Relaxed structures from a DFT study of interstitial O near the interface of Si4O5N2 on Si(001)

They can include metastable forms and reference structures, such as a clean host or a free molecule. Learned potentials proposed many of the starting structures, and made any amorphous part.

A periodic cell (H6N22O55Si154, charge -2), relaxed in r2SCAN:
237
Lattice="11.5491 0 0 0 11.5491 0 -0.5436 -0.5228 28.8671" pbc="T T T"
O 10.914 7.287 0.163
O 3.302 11.326 0.32
O 0.393 11.353 0.293
Si 10.297 11.425 0.489
Si 2.198 3.559 0.642
Si 9.302 3.846 0.567
O 5.147 6.025 0.59
Si 4.571 7.536 0.647
Si 4.947 11.252 0.617
Si 5.2 3.283 0.82
Si 9.468 7.448 0.997
Si 2.271 7.587 1.011
Si 1.843 11.353 1.114
Si 9.56 1.791 1.809
O 5.553 8.073 1.832
Si 5.468 5.235 2.035
Si 1.79 5.523 2.015
Si 9.549 9.582 1.952
Si 5.485 1.456 2.129
Si 1.834 1.83 2.224
Si 9.371 5.518 2.226
Si 5.531 9.665 2.282
Si 1.814 9.424 2.373
Si 7.581 1.72 3.262
Si 11.351 1.858 3.409
Si 7.385 5.603 3.418
Si 11.399 5.557 3.424
Si 7.613 9.652 3.386
Si 3.644 5.557 3.502
Si 11.334 9.456 3.508
Si 3.693 1.723 3.624
Si 3.684 9.565 3.734
Si 7.491 3.647 4.737
Si 7.493 7.609 4.704
Si 7.579 -0.068 4.817
Si 11.35 7.498 4.809
Si 11.358 11.447 4.782
Si 3.694 3.683 4.914
Si 11.373 3.702 4.859
Si 3.692 7.511 4.87
Si 3.635 11.447 5.047
Si 9.403 7.53 6.137
Si 9.472 -0.108 6.194
Si 1.74 3.68 6.239
Si 5.638 3.669 6.219
Si 9.41 3.697 6.167
Si 1.729 7.533 6.185
Si 5.633 7.554 6.183
Si 5.651 11.425 6.219
Si 1.662 11.433 6.253
Si 9.414 5.628 7.544
Si 1.703 9.473 7.537
Si 5.608 9.48 7.549
Si 9.439 9.475 7.513
Si 1.717 1.777 7.616
Si 5.62 1.763 7.598
Si 9.448 1.789 7.577
Si 1.739 5.628 7.579
Si 5.643 5.625 7.554
Si 3.672 1.749 8.926
Si 3.692 5.632 8.919
Si 11.35 5.631 8.932
Si 3.643 9.495 8.874
Si 7.527 9.485 8.907
Si 11.352 9.482 8.909
Si 7.53 1.755 8.952
Si 11.358 1.776 8.966
Si 7.528 5.628 8.953
Si -0.179 -0.166 10.322
Si 3.654 -0.172 10.293
Si 7.516 -0.171 10.326
Si -0.178 3.694 10.301
Si 3.676 3.675 10.264
Si 7.515 3.681 10.283
Si -0.177 7.586 10.282
Si 3.655 7.597 10.259
Si 7.521 7.583 10.284
Si 9.432 3.648 11.623
Si 1.767 3.657 11.646
Si 5.587 3.684 11.634
Si 9.452 7.609 11.632
Si 5.574 7.651 11.62
Si 1.76 -0.173 11.701
Si 5.56 -0.164 11.676
Si 9.447 -0.163 11.69
Si 1.747 7.556 11.666
Si 9.474 5.622 12.845
Si 5.5 5.687 12.864
Si 5.556 1.76 13.026
Si 1.745 5.585 12.975
Si 1.747 1.753 13.074
Si 9.444 1.757 13.053
Si 1.805 9.457 13.096
Si 5.604 9.514 13.125
Si 9.454 9.488 13.093
Si 7.494 5.765 14.03
Si -0.225 5.421 14.252
Si 3.664 5.626 14.349
Si -0.193 1.731 14.443
Si 7.481 1.752 14.38
Si -0.144 9.4 14.428
Si 3.677 1.829 14.457
Si 7.551 9.627 14.524
Si 3.709 9.431 14.56
Si 7.322 3.878 15.315
Si -0.103 7.332 15.556
Si 7.496 7.534 15.575
Si -0.154 -0.226 15.804
Si 3.751 -0.104 15.818
Si -0.215 3.625 15.846
Si 3.523 3.787 15.823
Si 3.678 7.43 15.911
Si 7.635 0.013 16.048
Si 9.111 3.856 16.732
Si 9.466 7.08 16.738
Si 5.579 4.418 16.809
Si 5.752 6.776 16.947
Si 1.776 0.163 17.045
H 1.776 1.665 17.027
Si 1.649 6.77 17.042
Si 5.602 -0.013 17.323
Si 1.671 4.235 17.45
N 9.311 5.433 17.412
Si 9.708 0.001 17.463
O 8.329 2.749 17.755
O 5.425 10.129 18.216
O 6.092 3.976 18.344
O 1.367 7.866 18.262
N 5.676 1.369 18.433
N 9.697 7.686 18.358
O 9.43 10.286 18.446
O 10.289 1.143 18.499
O 6.29 6.988 18.494
Si 6.933 2.613 18.597
O 0.687 3.496 18.605
O 2.921 3.949 18.605
Si 9.706 6.069 18.93
Si 1.891 -0.027 19.395
Si 9.367 8.979 19.39
O 11.153 5.695 19.493
O 3.449 8.697 19.535
Si 4.462 9.968 19.544
N 3.612 -0.083 19.598
Si 1.839 8.413 19.702
Si 4.543 1.382 19.803
Si 1.952 3.203 19.795
Si 7.14 7.081 19.871
N 1.144 1.441 19.976
Si 10.975 1.374 19.982
N 7.796 8.684 20.02
O 7.445 2.329 20.101
N 8.496 5.958 20.119
N 1.228 10.014 20.077
N 3.461 2.516 20.607
O 10.373 9.068 20.717
O 7.575 -0.292 20.83
Si 0.508 5.783 20.823
O 1.405 7.2 20.756
O 5.419 9.715 20.829
O 10.626 0.041 20.864
O 10.217 2.53 20.868
O 1.427 4.434 20.924
H 6.156 6.852 20.931
Si 7.021 9.761 21.076
Si -0.098 10.238 21.143
Si 7.064 1.207 21.232
N 5.392 1.187 21.36
Si 9.05 5.661 21.708
N 10.776 5.897 22.041
H 2.979 0.448 22.126
Si 3.865 1.617 22.057
Si 9.307 2.68 22.212
O 8.676 4.168 22.205
O 8.045 1.67 22.438
O 8.118 6.675 22.583
O 7.325 9.27 22.614
O 0.494 10.388 22.675
Si 7.242 7.811 23.306
O 5.651 7.421 23.37
O 10.207 2.455 23.542
O 3.925 2.057 23.649
H 1.376 4.87 23.676
Si 10.966 6.159 23.718
O 10.781 7.742 24.094
Si 0.995 10.896 24.147
H 7.084 4.386 24.332
N 0.867 5.465 24.32
O 3.23 8.088 24.338
O 2.503 -0.072 24.389
O 9.67 5.524 24.489
O 0.053 0.554 24.662
Si 4.713 7.513 24.68
Si 3.572 1.047 24.897
Si 10.484 1.681 24.919
N 7.835 7.749 24.922
N 0.877 9.485 25.121
N 7.119 4.951 25.17
Si 8.395 6.089 25.31
Si 10.906 8.76 25.347
O 4.906 0.274 25.419
O 4.606 6.03 25.375
O 9.788 9.921 25.443
Si 2.196 8.508 25.538
O 9.196 0.935 25.578
N 5.379 8.622 25.819
O 10.974 2.792 25.982
Si 1.357 5.557 25.962
Si 7.062 8.835 26.027
N 7.27 10.559 26.021
O 3.035 1.95 26.139
Si 5.741 5.147 26.161
O 1.823 7.085 26.231
Si 8.897 11.034 26.228
O 2.487 4.482 26.407
Si 5.925 -0.077 26.642
O 10.887 7.932 26.738
O 2.959 9.386 26.652
N 5.103 3.676 26.792
N 8.872 6.165 26.944
Si 3.407 3.287 27.006
N 0.009 5.266 27.005
Si 4.453 9.105 27.166
O 6.488 1.298 27.3
Si -0.396 3.626 27.34
O 6.296 6.035 27.418
Si 10.462 6.52 27.422
O 7.45 8.389 27.551
O 9.221 11.041 27.827
Si 6.083 2.755 27.921
Si 7.627 6.803 27.941
N 5.099 10.541 27.878
O 0.729 2.838 28.185
O 4.374 7.892 28.217
O 9.906 3.615 28.341
O 7.443 3.443 28.464
H 1.208 7.31 28.524
N 3.196 2.987 28.726

A periodic cell (H6N22O55Si154, charge +1, net moment 1 μB), relaxed in r2SCAN:
237
Lattice="11.5491 0 0 0 11.5491 0 -0.5436 -0.5228 28.8671" pbc="T T T"
O 10.909 7.288 0.169
O 0.391 11.349 0.313
O 3.303 11.325 0.342
Si 10.295 11.425 0.491
Si 2.192 3.555 0.648
Si 9.294 3.846 0.568
O 5.151 6.018 0.601
Si 4.947 11.249 0.629
Si 4.572 7.528 0.655
Si 5.196 3.28 0.824
Si 9.462 7.443 0.999
Si 2.269 7.582 1.008
Si 1.841 11.35 1.124
Si 9.552 1.791 1.814
O 5.546 8.068 1.848
Si 5.469 5.231 2.044
Si 1.783 5.523 2.024
Si 9.538 9.578 1.954
Si 5.484 1.457 2.143
Si 1.826 1.831 2.239
Si 9.369 5.516 2.233
Si 5.524 9.656 2.301
Si 1.807 9.411 2.38
Si 7.579 1.72 3.266
Si 11.341 1.861 3.41
Si 7.384 5.601 3.422
Si 11.393 5.555 3.425
Si 7.609 9.652 3.393
Si 3.637 5.551 3.503
Si 11.322 9.459 3.506
Si 3.689 1.722 3.627
Si 3.67 9.56 3.743
Si 7.487 3.648 4.739
Si 7.489 7.609 4.705
Si 7.574 -0.067 4.821
Si 11.345 7.498 4.807
Si 11.35 11.447 4.783
Si 3.686 3.682 4.919
Si 11.366 3.704 4.863
Si 3.685 7.503 4.874
Si 3.628 11.443 5.052
Si 9.396 7.534 6.132
Si 9.465 -0.104 6.194
Si 1.733 3.682 6.237
Si 5.632 3.669 6.215
Si 9.404 3.7 6.165
Si 1.721 7.535 6.182
Si 5.627 7.553 6.178
Si 5.645 11.428 6.215
Si 1.651 -0.11 6.251
Si 5.632 5.626 7.547
Si 9.408 5.631 7.536
Si 1.697 9.476 7.529
Si 5.599 9.481 7.538
Si 9.434 9.479 7.505
Si 1.711 1.781 7.614
Si 5.611 1.765 7.592
Si 9.443 1.794 7.572
Si 1.731 5.628 7.575
Si 3.667 1.752 8.92
Si 7.522 1.759 8.939
Si 3.684 5.637 8.91
Si 7.519 5.636 8.94
Si 11.341 5.637 8.922
Si 3.635 9.499 8.86
Si 7.517 9.493 8.889
Si 11.344 9.489 8.898
Si 11.351 1.781 8.958
Si 3.646 7.602 10.241
Si -0.184 -0.16 10.308
Si 3.649 -0.17 10.279
Si 7.507 -0.166 10.304
Si -0.186 3.7 10.287
Si 3.672 3.68 10.253
Si 7.503 3.687 10.263
Si -0.183 7.591 10.266
Si 7.511 7.593 10.26
Si 9.419 3.649 11.601
Si 1.76 3.661 11.629
Si 5.583 3.697 11.624
Si 1.739 7.566 11.649
Si 9.438 7.628 11.605
Si 5.566 7.676 11.595
Si 1.754 -0.173 11.684
Si 5.555 -0.154 11.656
Si 9.435 -0.169 11.664
Si 9.448 5.634 12.802
Si 5.511 5.716 12.831
Si 9.401 1.748 13.018
Si 1.737 1.755 13.048
Si 5.543 1.768 13.009
Si 1.75 5.591 12.95
Si 1.802 9.461 13.081
Si 5.619 9.533 13.104
Si 9.452 9.493 13.081
Si 7.493 5.8 14.024
Si -0.248 5.445 14.193
Si 3.682 5.694 14.317
Si -0.224 1.638 14.381
Si 7.457 1.735 14.384
Si 3.658 1.822 14.442
Si -0.146 9.387 14.418
Si 3.72 9.481 14.519
Si 7.557 9.638 14.521
Si 7.221 3.887 15.246
Si -0.094 7.315 15.544
Si 7.547 7.556 15.587
Si 11.019 3.561 15.661
Si 3.624 3.825 15.746
Si -0.175 -0.256 15.812
Si 3.739 -0.089 15.821
Si 3.761 7.508 15.871
Si 7.622 0.002 16.068
Si 8.931 3.864 16.707
Si 5.6 4.47 16.81
Si 9.503 7.059 16.778
O 0.492 3.794 16.926
Si 1.757 0.194 17.032
H 1.753 1.688 17.023
Si 5.798 6.816 16.95
Si 1.742 6.924 16.977
Si 5.576 -0.029 17.331
Si 1.935 4.467 17.268
N 9.293 5.397 17.406
Si 9.697 -0.031 17.484
O 8.256 2.732 17.748
O 1.373 7.942 18.219
O 5.36 10.113 18.208
O 6.032 3.96 18.345
N 9.787 7.611 18.412
O 9.498 10.226 18.447
O 10.266 1.134 18.523
N 5.64 1.346 18.459
O 6.303 6.98 18.504
Si 6.88 2.599 18.62
O 2.341 3.821 18.706
Si 9.715 5.977 18.946
Si 1.869 -0.027 19.374
Si 9.41 8.929 19.415
O 11.155 5.436 19.464
N 3.579 -0.101 19.639
O 3.429 8.67 19.585
Si 4.443 9.94 19.566
Si 1.815 8.408 19.702
Si 4.566 1.308 19.854
N 1.09 1.544 19.932
Si 7.156 7.055 19.887
Si 10.908 1.368 20.021
N 7.825 8.654 20.011
O 7.414 2.322 20.113
Si 2.013 3.068 20.115
N 8.496 5.907 20.122
N 1.207 10.023 20.076
N 3.531 2.492 20.69
O 1.358 7.116 20.664
O 7.609 -0.314 20.788
Si 0.454 5.711 20.828
O 10.389 9.054 20.755
O 5.444 9.704 20.81
O 10.646 0.04 20.9
O 10.177 2.541 20.877
H 6.156 6.831 20.931
O 1.338 4.31 21.019
Si 7.049 9.74 21.066
Si 7.098 1.168 21.237
Si -0.092 10.225 21.187
N 5.423 1.113 21.385
Si 9.021 5.643 21.734
N 10.754 5.88 22.033
Si 3.943 1.553 22.145
H 3.002 0.43 22.154
O 8.638 4.154 22.233
Si 9.292 2.681 22.256
O 8.059 1.635 22.447
O 8.099 6.69 22.558
O 7.342 9.271 22.603
O 0.529 10.387 22.688
Si 7.238 7.819 23.32
O 5.647 7.441 23.37
O 10.221 2.457 23.551
O 3.98 2.026 23.702
H 1.267 4.74 23.735
Si 10.962 6.164 23.724
O 10.797 7.747 24.08
Si 1.004 10.893 24.182
H 7.073 4.382 24.333
N 0.863 5.465 24.315
O 3.23 8.097 24.345
O 2.513 -0.074 24.403
O 9.65 5.532 24.463
O 0.06 0.558 24.658
Si 4.711 7.517 24.689
Si 10.49 1.678 24.938
N 7.839 7.748 24.925
Si 3.582 1.022 24.957
N 0.878 9.483 25.139
N 7.11 4.948 25.169
Si 8.386 6.082 25.318
O 4.601 6.028 25.37
Si 10.905 8.756 25.35
O 9.791 9.921 25.434
O 4.91 0.247 25.459
O 9.198 0.932 25.578
Si 2.199 8.504 25.552
N 5.382 8.617 25.831
O 10.982 2.795 25.987
Si 1.351 5.552 25.968
Si 7.065 8.829 26.04
N 7.277 10.552 26.035
O 3.027 1.938 26.17
Si 5.732 5.144 26.162
O 1.814 7.079 26.227
Si 8.902 11.028 26.231
O 2.477 4.469 26.401
Si 5.941 -0.089 26.676
O 10.875 7.919 26.731
O 2.961 9.379 26.669
N 5.096 3.672 26.797
N 8.868 6.149 26.947
Si 3.402 3.288 27.019
N 0.007 5.26 27.016
Si 4.457 9.097 27.179
O 6.495 1.294 27.32
Si -0.398 3.623 27.352
O 6.288 6.03 27.419
Si 10.456 6.512 27.427
O 7.457 8.379 27.56
O 9.235 11.04 27.827
Si 6.081 2.755 27.924
Si 7.622 6.79 27.944
N 5.107 10.529 27.903
O 0.723 2.829 28.197
O 4.378 7.886 28.231
O 9.9 3.606 28.346
O 7.432 3.453 28.476
H 1.202 7.31 28.524
N 3.19 2.991 28.741

A periodic cell (H6N22O55Si154, charge -1, net moment 1 μB), relaxed in r2SCAN:
237
Lattice="11.5491 0 0 0 11.5491 0 -0.5436 -0.5228 28.8671" pbc="T T T"
O 10.909 7.288 0.166
O 0.388 11.348 0.294
O 3.298 11.322 0.321
Si 10.293 11.422 0.49
Si 2.193 3.554 0.638
Si 9.296 3.845 0.568
O 5.145 6.022 0.588
Si 4.568 7.533 0.645
Si 4.943 11.251 0.616
Si 5.194 3.281 0.816
Si 9.461 7.446 0.999
Si 2.267 7.584 1.008
Si 1.838 11.348 1.113
Si 9.556 1.788 1.808
O 5.546 8.068 1.836
Si 5.464 5.231 2.031
Si 1.784 5.519 2.011
Si 9.544 9.579 1.952
Si 5.481 1.455 2.127
Si 1.829 1.825 2.222
Si 9.366 5.516 2.227
Si 5.527 9.661 2.28
Si 1.81 9.419 2.371
Si 7.577 1.715 3.26
Si 11.347 1.853 3.408
Si 7.38 5.598 3.416
Si 11.395 5.553 3.421
Si 7.609 9.647 3.385
Si 3.639 5.551 3.497
Si 11.33 9.45 3.507
Si 3.689 1.718 3.621
Si 3.681 9.561 3.732
Si 7.488 3.642 4.733
Si 7.489 7.603 4.702
Si 7.575 -0.073 4.815
Si 11.346 7.493 4.807
Si 11.354 11.441 4.78
Si 3.69 3.678 4.909
Si 11.37 3.697 4.856
Si 3.687 7.504 4.864
Si 3.632 11.443 5.043
Si 9.398 7.524 6.134
Si 1.738 3.674 6.234
Si 5.633 3.661 6.213
Si 9.406 3.691 6.162
Si 1.726 7.526 6.181
Si 5.627 7.544 6.176
Si 1.66 11.427 6.25
Si 5.647 11.418 6.216
Si 9.468 11.434 6.193
Si 5.638 5.616 7.548
Si 9.41 5.62 7.54
Si 1.701 9.466 7.531
Si 5.6 9.469 7.541
Si 9.432 9.468 7.512
Si 1.716 1.771 7.611
Si 5.617 1.756 7.593
Si 9.445 1.784 7.572
Si 1.737 5.62 7.574
Si 3.671 1.741 8.922
Si 7.526 1.749 8.947
Si 3.689 5.622 8.915
Si 7.523 5.619 8.947
Si 11.348 5.622 8.925
Si 3.639 9.484 8.87
Si 7.515 9.473 8.902
Si 11.351 9.474 8.902
Si 11.358 1.768 8.959
Si -0.181 -0.174 10.312
Si 3.652 -0.181 10.286
Si 7.501 -0.181 10.313
Si -0.179 3.686 10.294
Si 3.677 3.666 10.261
Si 7.511 3.674 10.28
Si -0.178 7.577 10.274
Si 3.653 7.584 10.256
Si 7.514 7.57 10.28
Si 1.766 3.644 11.639
Si 9.432 3.633 11.615
Si 5.584 3.681 11.637
Si 5.57 7.645 11.621
Si 9.451 7.599 11.619
Si 1.759 -0.188 11.692
Si 5.551 -0.161 11.675
Si 9.435 -0.193 11.663
Si 1.744 7.544 11.662
Si 9.476 5.611 12.832
Si 5.508 5.682 12.871
Si 9.407 1.723 13.017
Si 5.537 1.764 13.036
Si 1.757 5.569 12.972
Si 1.742 1.739 13.063
Si 1.805 9.446 13.091
Si 5.617 9.517 13.115
Si 9.455 9.471 13.084
Si 7.51 5.771 14.031
Si -0.216 5.409 14.243
Si -0.223 1.614 14.38
Si 7.471 1.727 14.382
Si 3.67 5.653 14.36
Si -0.144 9.371 14.421
Si 3.652 1.816 14.478
Si 3.721 9.457 14.535
Si 7.561 9.627 14.519
Si 7.315 3.867 15.282
Si -0.101 7.305 15.561
Si 7.524 7.54 15.577
Si 11.132 3.52 15.68
Si -0.159 -0.276 15.819
Si 3.741 -0.11 15.834
Si 3.582 3.804 15.83
Si 3.729 7.482 15.897
Si 7.642 -0.003 16.059
Si 9.052 3.854 16.747
Si 5.629 4.443 16.811
Si 9.478 7.071 16.762
H 1.736 1.658 16.976
Si 5.782 6.796 16.953
Si 1.702 6.911 17.024
Si 1.763 0.163 17.052
Si 5.602 -0.035 17.319
N 9.301 5.417 17.416
Si 9.715 -0.011 17.487
Si 2.174 4.561 17.645
O 8.324 2.728 17.76
O 1.343 7.974 18.234
O 5.406 10.113 18.212
O 6.109 3.967 18.337
N 5.678 1.353 18.425
O 1.122 3.502 18.369
N 9.725 7.656 18.386
O 10.298 1.137 18.518
O 6.304 6.994 18.498
O 9.45 10.261 18.454
Si 6.928 2.595 18.606
Si 9.7 6.034 18.945
O 3.124 4.491 18.986
Si 1.873 0.01 19.41
Si 9.381 8.961 19.41
O 11.144 5.573 19.472
Si 4.449 9.957 19.548
N 3.602 -0.089 19.596
O 3.433 8.689 19.552
Si 1.819 8.443 19.707
Si 4.563 1.344 19.799
Si 2.074 3.325 19.835
Si 7.14 7.074 19.887
Si 10.973 1.368 20.018
N 1.13 1.488 19.983
N 7.805 8.674 20.027
O 7.431 2.321 20.109
N 8.487 5.938 20.125
N 1.221 10.041 20.097
N 3.504 2.517 20.564
O 1.361 7.188 20.702
O 10.382 9.062 20.735
O 7.575 -0.298 20.822
Si 0.471 5.773 20.822
O 5.421 9.708 20.82
O 10.61 0.041 20.894
O 10.194 2.535 20.867
H 6.143 6.846 20.932
O 1.359 4.398 20.957
Si 7.022 9.754 21.078
Si 7.065 1.194 21.242
Si -0.103 10.244 21.171
N 5.388 1.16 21.361
Si 9.03 5.656 21.724
Si 3.867 1.613 22.049
N 10.757 5.908 22.036
H 2.937 0.482 22.095
Si 9.299 2.678 22.226
O 8.661 4.163 22.22
O 8.039 1.663 22.447
O 8.099 6.683 22.573
O 7.32 9.273 22.616
O 0.491 10.391 22.693
Si 7.231 7.815 23.314
O 5.641 7.429 23.369
O 10.209 2.448 23.542
O 3.927 2.056 23.633
H 1.325 4.821 23.694
Si 10.96 6.171 23.719
O 10.784 7.752 24.092
Si 0.995 10.902 24.166
H 7.081 4.383 24.335
N 0.861 5.472 24.314
O 3.223 8.094 24.34
O 2.508 -0.068 24.376
O 9.658 5.534 24.476
O 0.059 0.564 24.677
Si 4.705 7.517 24.683
Si 3.574 1.05 24.893
Si 10.482 1.683 24.928
N 7.83 7.751 24.924
N 0.874 9.492 25.134
N 7.112 4.954 25.169
Si 8.387 6.091 25.314
O 4.907 0.281 25.414
O 4.599 6.033 25.374
Si 10.902 8.766 25.352
O 9.783 9.925 25.441
Si 2.192 8.51 25.544
O 9.192 0.937 25.58
N 5.375 8.624 25.821
O 10.964 2.804 25.981
Si 1.35 5.559 25.962
Si 7.057 8.837 26.031
N 7.266 10.56 26.02
O 3.03 1.958 26.125
Si 5.734 5.149 26.16
O 1.814 7.085 26.229
Si 8.892 11.035 26.23
O 2.479 4.482 26.401
Si 5.923 -0.074 26.642
O 10.879 7.933 26.738
O 2.956 9.386 26.658
N 5.097 3.678 26.79
N 8.867 6.164 26.944
Si 3.402 3.29 27.003
N 0.004 5.268 27.007
Si 4.451 9.106 27.169
O 6.486 1.301 27.298
Si -0.402 3.629 27.344
O 6.29 6.037 27.416
Si 10.456 6.521 27.425
O 7.448 8.39 27.553
O 9.216 11.039 27.828
Si 6.079 2.757 27.918
Si 7.622 6.803 27.942
N 5.095 10.545 27.877
O 0.723 2.834 28.182
O 4.374 7.894 28.221
O 9.902 3.618 28.346
O 7.438 3.445 28.465
H 1.203 7.31 28.522
N 3.189 2.984 28.722

A periodic cell (H6N22O55Si154), relaxed in r2SCAN:
237
Lattice="11.5491 0 0 0 11.5491 0 -0.5436 -0.5228 28.8671" pbc="T T T"
O 10.911 7.29 0.166
O 0.392 11.348 0.295
O 3.303 11.324 0.324
Si 10.297 11.422 0.486
Si 2.193 3.555 0.638
Si 9.296 3.846 0.566
O 5.149 6.024 0.589
Si 4.572 7.535 0.646
Si 4.947 11.253 0.614
Si 5.195 3.282 0.814
Si 9.464 7.447 0.998
Si 2.271 7.584 1.006
Si 1.842 11.348 1.113
Si 9.559 1.789 1.805
O 5.548 8.068 1.84
Si 9.549 9.58 1.95
Si 5.468 5.232 2.03
Si 1.789 5.521 2.012
Si 5.485 1.456 2.126
Si 1.834 1.825 2.222
Si 9.371 5.516 2.226
Si 5.532 9.662 2.277
Si 1.815 9.418 2.37
Si 7.582 1.715 3.256
Si 11.351 1.853 3.405
Si 7.384 5.599 3.414
Si 11.399 5.554 3.42
Si 7.615 9.648 3.381
Si 3.644 5.554 3.497
Si 11.335 9.451 3.504
Si 3.694 1.719 3.619
Si 3.686 9.562 3.73
Si 7.494 3.642 4.728
Si 7.495 7.605 4.698
Si 7.58 -0.073 4.811
Si 11.352 7.494 4.804
Si 11.36 11.441 4.777
Si 3.696 3.679 4.907
Si 11.376 3.697 4.852
Si 3.695 7.508 4.864
Si 3.638 11.443 5.044
Si 9.404 7.525 6.13
Si 1.744 3.674 6.229
Si 5.641 3.661 6.209
Si 9.412 3.692 6.156
Si 1.733 7.527 6.178
Si 5.637 7.547 6.176
Si 1.666 11.427 6.247
Si 5.656 11.417 6.215
Si 9.474 11.434 6.187
Si 5.645 5.616 7.543
Si 9.417 5.621 7.533
Si 1.709 9.466 7.529
Si 5.613 9.471 7.546
Si 9.441 9.469 7.507
Si 1.723 1.772 7.606
Si 5.623 1.756 7.589
Si 9.452 1.784 7.565
Si 1.744 5.62 7.569
Si 3.678 1.739 8.916
Si 7.536 1.749 8.941
Si 3.696 5.622 8.909
Si 7.531 5.621 8.94
Si 11.353 5.623 8.917
Si 3.649 9.482 8.868
Si 7.534 9.477 8.906
Si 11.358 9.473 8.897
Si 11.364 1.767 8.951
Si -0.168 -0.174 10.306
Si 3.663 -0.182 10.28
Si 7.516 -0.17 10.318
Si -0.172 3.685 10.282
Si 3.685 3.665 10.252
Si 7.513 3.676 10.271
Si -0.169 7.576 10.267
Si 3.663 7.58 10.252
Si 7.524 7.567 10.277
Si 1.77 3.641 11.627
Si 9.44 3.636 11.603
Si 5.591 3.682 11.631
Si 5.582 7.649 11.616
Si 9.465 7.603 11.616
Si 1.77 -0.199 11.684
Si 5.562 -0.163 11.669
Si 9.459 -0.193 11.669
Si 1.75 7.544 11.655
Si 9.462 5.607 12.824
Si 5.51 5.684 12.861
Si 1.762 1.735 13.045
Si 9.395 1.743 13.021
Si 5.539 1.764 13.024
Si 1.772 5.564 12.957
Si 1.813 9.439 13.089
Si 5.623 9.519 13.111
Si 9.459 9.47 13.089
Si 7.51 5.778 14.036
Si -0.201 5.42 14.237
Si -0.193 1.544 14.376
Si 7.464 1.712 14.387
Si 3.678 5.664 14.353
Si -0.138 9.349 14.416
Si 3.661 1.808 14.474
Si 3.728 9.46 14.53
Si 7.562 9.629 14.519
Si 7.302 3.858 15.26
Si 10.957 3.474 15.555
Si -0.105 7.298 15.582
Si 7.521 7.547 15.582
Si 3.74 -0.113 15.835
Si 3.589 3.807 15.801
Si -0.167 11.229 15.839
Si 3.735 7.492 15.894
Si 7.632 -0.01 16.069
Si 9.001 3.865 16.795
Si 5.626 4.458 16.818
Si 9.466 7.078 16.774
H 1.71 1.653 16.947
Si 1.759 0.16 17.046
Si 5.78 6.81 16.962
Si 1.715 6.926 17.028
Si 5.589 -0.038 17.33
N 9.283 5.419 17.427
Si 9.696 -0.017 17.493
Si 2.193 4.576 17.641
O 8.29 2.732 17.773
O 1.339 7.986 18.229
O 5.395 10.109 18.217
O 1.099 3.524 18.288
O 6.087 3.97 18.338
N 5.656 1.353 18.43
N 9.71 7.661 18.393
O 10.276 1.146 18.506
O 6.302 6.996 18.504
O 9.429 10.263 18.462
Si 6.892 2.593 18.627
O 3.118 4.452 18.98
Si 9.684 6.042 18.96
Si 1.863 0.01 19.406
Si 9.365 8.964 19.425
O 11.133 5.577 19.461
N 3.587 -0.095 19.593
O 3.424 8.684 19.554
Si 4.439 9.952 19.556
Si 1.809 8.444 19.711
Si 4.543 1.339 19.811
Si 2.038 3.289 19.815
N 1.114 1.514 19.942
Si 7.127 7.076 19.904
Si 10.952 1.379 20.009
N 7.791 8.676 20.038
O 7.404 2.327 20.122
N 8.473 5.938 20.133
N 1.209 10.046 20.093
N 3.48 2.506 20.561
O 1.351 7.181 20.691
O 10.373 9.07 20.74
O 7.559 -0.293 20.824
Si 0.458 5.766 20.816
O 5.409 9.709 20.826
O 10.616 0.049 20.881
O 10.172 2.539 20.86
O 1.33 4.377 20.919
H 6.12 6.844 20.938
Si 7.01 9.759 21.092
Si -0.109 10.248 21.177
Si 7.045 1.194 21.258
N 5.368 1.156 21.368
Si 9.022 5.657 21.736
N 10.751 5.903 22.033
H 2.909 0.485 22.096
Si 3.844 1.614 22.057
Si 9.287 2.68 22.233
O 8.647 4.164 22.222
O 8.027 1.665 22.453
O 8.092 6.697 22.567
O 7.313 9.281 22.625
O 0.489 10.399 22.691
Si 7.226 7.821 23.325
O 5.638 7.433 23.37
O 10.208 2.448 23.537
O 3.913 2.058 23.635
H 1.29 4.778 23.713
Si 10.959 6.172 23.72
O 10.787 7.753 24.087
Si 0.995 10.904 24.17
H 7.077 4.381 24.338
N 0.859 5.472 24.311
O 3.222 8.099 24.339
O 2.508 -0.07 24.378
O 9.649 5.537 24.465
O 0.06 0.569 24.672
Si 4.702 7.519 24.686
Si 3.571 1.05 24.9
Si 10.481 1.686 24.929
N 7.831 7.753 24.928
N 0.873 9.493 25.131
N 7.109 4.956 25.169
Si 8.384 6.09 25.317
O 4.909 0.286 25.413
O 4.596 6.035 25.375
Si 10.9 8.767 25.35
O 9.783 9.928 25.435
Si 2.191 8.512 25.544
O 9.192 0.94 25.578
N 5.374 8.626 25.822
O 10.967 2.809 25.976
Si 1.349 5.559 25.962
Si 7.056 8.839 26.036
N 7.266 10.562 26.021
O 3.027 1.956 26.131
Si 5.731 5.152 26.162
O 1.809 7.087 26.223
Si 8.893 11.036 26.228
O 2.477 4.481 26.398
Si 5.924 -0.07 26.642
O 10.876 7.933 26.735
O 2.953 9.386 26.659
N 5.096 3.679 26.79
N 8.868 6.162 26.945
Si 3.401 3.291 27.003
N 0.004 5.269 27.008
Si 4.449 9.109 27.169
O 6.488 1.304 27.297
Si -0.402 3.631 27.343
O 6.289 6.039 27.417
Si 10.457 6.522 27.425
O 7.448 8.391 27.557
O 9.222 11.04 27.825
Si 6.079 2.759 27.917
Si 7.621 6.802 27.943
N 5.096 10.548 27.876
O 0.721 2.835 28.184
O 4.376 7.899 28.224
O 9.9 3.616 28.342
O 7.434 3.449 28.471
H 1.205 7.309 28.52
N 3.19 2.986 28.724
